DFT results

HSE06 predicts that ordered OsAl0.5In0.5O4 (space group P-1, triclinic) (remark: doubtful) has a mean atomic volume of 11 Å³/atom.

PBEsol gives Fr2AuCl5 (space group P4/mmm, tetragonal) a bulk elastic modulus of 12 GPa.

PET-OMAD-S+D3(BJ) (machine-learned potential) predicts that AuIrS2 (space group R-3m, rhombohedral) ([0001] axis strained uniaxially by -1%) has a mean atomic volume of 18 Å³/atom.

PBEsol gives ordered Cs0.25K0.25Rb0.5MgAs (space group I4mm, tetragonal) an elastic stiffness c13 of 13.96 GPa, an elastic stiffness c33 of 29.93 GPa, an elastic stiffness c44 of 12.20 GPa, a Poisson's ratio from the Hill-averaged bulk and shear moduli of 0.217, a vL (polycrystal) of 3.607 km s⁻¹ and a polycrystalline shear wave velocity of 2.168 km s⁻¹.

r2SCAN predicts that TiV3C4 (space group Pm-3m, cubic) has a vL (polycrystal) of 10.33 km s⁻¹, a polycrystalline shear wave velocity of 6.275 km s⁻¹ and a θD from elastic constants of 984.8 K.

PBEsol gives ordered Cd0.8Mg0.2S0.8Se0.2 (space group R3m, rhombohedral) ((11-20)-plane biaxial strain: +0.8%) (remark: doubtful) a static dielectric constant of 10.

HISS+SOC gives IrPt (space group R-3m, rhombohedral) a calculated band gap of 0.0 eV.

LDA predicts that YbNi4Zn (space group F-43m) (remark: doubtful; 4f moments left out) has a magnetization M of 0.0 Bohr magnetons per atom.

r2SCAN gives CuZnAs (space group Cmcm, orthorhombic) a mean density of states in a window of roughly ±0.2 eV centred on EF of 0.325 states/eV per atom.

PBEsol gives In3Al2N4As (space group R3m) (-3% biaxial strain in the (10-10) plane) a calculated band gap of 0.0 eV.

PBEsol+D3(BJ) predicts that H2Hg2O3 (space group P-3m1, trigonal) (lattice fixed to that of H2Cd2O3) has a mean density of states in a window of roughly ±0.2 eV centred on EF of 0.247 states/eV per atom.

PET-OMat-S (machine-learned potential) gives Y2ZrTaAs2 (space group Immm, orthorhombic) a mean atomic volume of 21 Å³/atom.

HSE06 predicts that Ba2ZnSbO6 (space group Fm-3m, cubic) has a mean density of states in a window of roughly ±0.2 eV centred on EF of 0.845 states/eV per atom.

PBEsol predicts that HfTaW2Mo4 (space group P4/mmm, tetragonal) has a mean density of states in a window of roughly ±0.2 eV centred on EF of 0.567 states/eV per atom, a modulus of rigidity (Hill average) of 108.3 GPa, a Young's modulus (Voigt–Reuss–Hill average) of 284.6 GPa, an elastic stiffness c11 of 390.8 GPa, an elastic stiffness c12 of 210.9 GPa and an elastic stiffness c13 of 164.5 GPa.

PBEsol on HSE06 bands + SOC gives KHf2N3 (space group P-3m1, trigonal) an electron mobility (directional average, 300 K) of 85.19 cm2/V·s, a mobility of electrons within the basal plane at T = 300 K of 88.10 cm2/V·s, a μe along c at 300 K of 79.36 cm2/V·s, a Tr(μh)/3 at T = 300 K of 72.20 cm2/V·s, a μh (⊥ c, 300 K) of 106.9 cm2/V·s and a c-axis hole mobility at 300 K of 2.886 cm2/V·s.

PET-OMAD-S (machine-learned potential) predicts that IrBiS (space group P213, cubic) has a bulk elastic modulus of 139 GPa.